When C on O's site next to La on Al's site in α-Al2O3 (space group R-3c) (charge -1, spin 1/2, about C1 symmetry, nucleus: O with 3 Al at 1.80 to 1.93 Å and 1 La at 2.19 Å, 4.26 Å from the atom with the most spin) is calculated with DD-PBE0 on HSE06 geometries, the isotropic part of the ¹⁷O hyperfine tensor is -7.97 MHz, the ¹⁷O dipolar hyperfine coupling T (A∥ = a_iso + 2T) is -2.39 MHz, the ¹⁷O quadrupole coupling constant is 3.66 MHz and the Voronoi spin population of the atom is 0.013 electrons.
When the Zr-Si pair (Zr_Hf–Si_Hf) in baddeleyite-type hafnium dioxide (charge +1, spin 1/2, about C1 symmetry, nucleus: O with 1 Si at 1.78 Å, 1 Hf at 2.39 Å and 1 Zr at 2.52 Å, 2.18 Å from the atom with the most spin) is calculated with HSE06, the isotropic part of the ¹⁷O hyperfine tensor is -61.6 MHz, the ¹⁷O dipolar hyperfine coupling T (A∥ = a_iso + 2T) is -73.5 MHz, the ¹⁷O quadrupole coupling constant is 7.42 MHz, the quadrupole asymmetry parameter is 0.59, the Voronoi spin population of the atom is 0.454 electrons and the site-projected net spin of s character (PAW sphere) is 0.011 electrons.
When the vacancy-Ga pair (V_O–Ga_Zr) in monoclinic zirconium oxide (space group P2_1/c) (charge +2, spin 1/2, on the O site with 3 Zr at a mean 2.09 Å, about C1 symmetry, nucleus: O with 3 Zr at 2.02 to 2.26 Å, 2.54 Å from the atom with the most spin) is calculated with r²SCAN on HSE06 geometries (remark: in a test radical the isotropic part was over 25% off the all-electron value), the isotropic part of the ¹⁷O hyperfine tensor is -22.5 MHz and the ¹⁷O dipolar hyperfine coupling T (A∥ = a_iso + 2T) is -16.1 MHz.